Simulation summary

Cu2HgSnSe3S in Cm was studied in r2SCAN+rVV10, where its bulk modulus equals 66 GPa.

Within a calculation of effective masses (r2SCAN on HSE06's structure, without spin-orbit coupling), Cl in Cmce is found to have a distance from the electrons' edge to the other spin's of 0.00 eV, an electrons' distance to the next band at their edge of 0.61 eV, a holes' least distance to the next band, among the states near their edge of 0.00 eV, a hole mass in the lightest direction of 3.15 mₑ, a hole mass in the heaviest direction of 46.92 mₑ and a distance from the holes' edge to the other spin's of 0.00 eV.

Cd6RhO8 in Fm-3m was studied in r2SCAN (remark: without scattering by electrons or spins), where its lattice thermal conductivity along a at 300 K by the Boltzmann equation in r2SCAN equals 4.64 W/(m K), its lattice thermal conductivity along b at 300 K by the Boltzmann equation in r2SCAN equals 4.64 W/(m K), its lattice thermal conductivity along c at 300 K by the Boltzmann equation in r2SCAN equals 4.64 W/(m K), its mean lattice thermal conductivity with one isotope of each element at 300 K by the Boltzmann equation in r2SCAN equals 4.70 W/(m K) and its lattice thermal conductivity in its best direction at 300 K by the Boltzmann equation in r2SCAN equals 4.64 W/(m K).

Within r2SCAN, a FePS(0 0 1) slab in P21/c (no spin) is found to have a surface energy of 1.24 J/m².

an Ag2TeO3(0 1 1) slab in P21/c was studied in r2SCAN, where its surface energy equals 0.31 J/m².

Within r2SCAN+rVV10, the (114) surface of Pd7InGa2 in I4/mmm is found to have a work function of 4.74 eV.

Ge2S3 in C2 (temperature: 300, mass of: S, mass: 127.6) was studied in Boltzmann equation in r2SCAN+D4, with S's mass set to 127.6, where its mean lattice thermal conductivity at 300 K by the Boltzmann equation in r2SCAN, with one element's mass changed equals 1.24 W/(m K), its lattice thermal conductivity in its best direction at 300 K by the Boltzmann equation in r2SCAN, with one element's mass changed equals 1.69 W/(m K), its lattice thermal conductivity in its worst direction at 300 K by the Boltzmann equation in r2SCAN, with one element's mass changed equals 0.58 W/(m K), its ratio of the best direction's lattice thermal conductivity to the worst's at 300 K by the Boltzmann equation in r2SCAN, with one element's mass changed equals 2.92, its mean lattice thermal conductivity with one isotope of each element at 300 K by the Boltzmann equation in r2SCAN, with one element's mass changed equals 1.25 W/(m K) and its mean width of the phonons, as a share of their frequency, at 300 K by the Boltzmann equation in r2SCAN, with one element's mass changed equals 1.60 %.

BiPtS in P213 was studied in r2SCAN, where its density equals 11.28 g/cm³, its energy above competing phases equals 58 meV/atom, its cohesive energy equals 3.98 eV/atom and its states at Fermi level equals 0.48 per eV per atom.

Within HSE06, Ba2CaUO6 in P21/c is found to have a calculated least direct gap of 4.15 eV.

Within r2SCAN, BaZn(CO3)F2 in P63/m is found to have a bulk modulus of 70 GPa.

α-LiFeO2-type LiInO2 was studied in r2SCAN with independent particles and HSE06's gap, at long wavelengths, where its long-wave birefringence by independent particles equals 0.014 and its long-wave refractive index by independent particles equals 1.91.

Within strained cells' stresses (r2SCAN), CuGaSeS in Cc (temperature: 600, bands: hse06, carriers: electrons, doping: 19) is found to have a longitudinal modulus, as AMSET was given it of 125 GPa.

Within HSE06, Ca4Sb2O9 in P-3c1 is found to have a calculated least direct gap of 5.03 eV, a calculated band gap with spin-orbit coupling of 4.95 eV, a density of 4.46 g/cm³ and an energy above competing phases of 7 meV/atom.

Within r2SCAN, Ga2GeTe in I-42d (temperature: 300, carriers: electrons, doping: 19) is found to have a share of polar phonons in the pure crystal's scattering of electrons at 300 K of 90 %, a rate at which polar phonons scatter electrons in the pure crystal at 300 K of 4.2 per ps, a conductivity with 10¹⁹ electrons per cm³ at 300 K by AMSET of 1604 S/cm, an electrons' deformation potential of 7.8 eV and an electronic permittivity, as AMSET was given it of 13.6.

a tetragonal TlSe(1 1 0) slab was studied in r2SCAN (remark: may be polar), where its surface energy equals 0.46 J/m².

Within HSE06, Ho3AlS6 in Cmc21 (remark: 4f levels left out) is found to have a calculated least direct gap of 3.21 eV and a calculated band gap with spin-orbit coupling of 3.16 eV.

DySnSbO6 in P312 was studied in HSE06 (remark: 4f levels left out), where its calculated band gap equals 5.00 eV.

Y6In2N in Fm-3m was studied in r2SCAN, where its formation energy equals -0.76 eV per atom.

Within Boltzmann equation in r2SCAN+U, with Bi's mass set to 70, Bi2FeGaO6 in P1 (temperature: 300, mass of: Bi, mass: 70.0) (remark: without scattering by spins) is found to have a mean lattice thermal conductivity at 300 K by the Boltzmann equation in r2SCAN+U, with one element's mass changed of 2.49 W/(m K), a lattice thermal conductivity in its best direction at 300 K by the Boltzmann equation in r2SCAN+U, with one element's mass changed of 3.48 W/(m K), a lattice thermal conductivity in its worst direction at 300 K by the Boltzmann equation in r2SCAN+U, with one element's mass changed of 1.51 W/(m K), a ratio of the best direction's lattice thermal conductivity to the worst's at 300 K by the Boltzmann equation in r2SCAN+U, with one element's mass changed of 2.31, a mean lattice thermal conductivity with one isotope of each element at 300 K by the Boltzmann equation in r2SCAN+U, with one element's mass changed of 2.49 W/(m K) and a lattice thermal conductivity along a at 300 K by the Boltzmann equation in r2SCAN+U, with one element's mass changed of 2.39 W/(m K).

Sr2Co(BO3)2 in C2/m was studied in r2SCAN, where its formation energy equals -2.68 eV per atom.

Within HSE06 with spin-orbit coupling, Ba3AlSbO7 in I4mm is found to have a valley splitting of the valence edge in HSE06 of 0.000 meV.

a Hf2Zr2C3(0 0 1) slab in C2/m was studied in r2SCAN, where its surface energy equals 2.15 J/m².

Within r2SCAN, Ir3Se8 in R-3 is found to have a shear modulus of 63 GPa and a Young's modulus of 155 GPa.

Ca3Si2O7 in Ima2 was studied in r2SCAN, where its bulk modulus equals 92 GPa.

MnGa2S4 in I-4 was studied in r2SCAN+rVV10, where its free path beyond which half of the heat is carried at 300 K by the Boltzmann equation in r2SCAN equals 111.0 nm and its share of the heat-carrying phonons' scattering that is by four-phonon collisions at 300 K by the Boltzmann equation in r2SCAN equals 8.8 %.

LiTaO2 in P63/mmc was studied in r2SCAN, where its lattice thermal conductivity along a at 300 K by the Boltzmann equation in r2SCAN equals 36.02 W/(m K), its lattice thermal conductivity along b at 300 K by the Boltzmann equation in r2SCAN equals 36.02 W/(m K), its lattice thermal conductivity along c at 300 K by the Boltzmann equation in r2SCAN equals 8.01 W/(m K), its free path beyond which half of the heat is carried at 300 K by the Boltzmann equation in r2SCAN equals 40.9 nm, its mean lattice thermal conductivity with one isotope of each element at 300 K by the Boltzmann equation in r2SCAN equals 26.80 W/(m K) and its share of the heat-carrying phonons' scattering that is by four-phonon collisions at 300 K by the Boltzmann equation in r2SCAN equals 8.3 %.

ZnBeSe2 in I-42d was studied in r2SCAN's bands fitted to HSE06's (with spin-orbit coupling), where its band gap of the bands used, in HSE06 with spin-orbit coupling equals 3.44 eV.

Ti3Sn7O20 in Cmmm was studied in HSE06, where its calculated least direct gap equals 3.75 eV, its density equals 6.23 g/cm³ and its energy above competing phases equals 35 meV/atom.

Na5AgI4 in I4/mmm was studied in AMSET (r2SCAN's bands fitted to HSE06's, with spin-orbit coupling), where its mobility of holes at 300 K by AMSET equals 9.66 cm²/(V s), its Seebeck coefficient with 10¹⁹ holes per cm³ at 300 K by AMSET equals 272 μV/K, its mobility of holes at 300 K by AMSET along the second-best axis equals 14 cm²/(V s), its rate at which polar phonons scatter holes in the pure crystal at 300 K equals 270.5 per ps, its share of polar phonons in the pure crystal's scattering of holes at 300 K equals 99 % and its conductivity with 10¹⁹ holes per cm³ at 300 K by AMSET equals 40 S/cm.

Mg3CdSe4 in P-43m was studied in r2SCAN+rVV10, where its density equals 3.91 g/cm³, its energy above competing phases equals 19 meV/atom and its cohesive energy equals 3.47 eV/atom.

Within r2SCAN+rVV10, a LaBi5O9(1 1 0) slab in Cm is found to have a surface energy of 0.41 J/m².

Within optB86b-vdW, Pb4As3 in R-3m is found to have a volume of 28.5 Å³ per atom.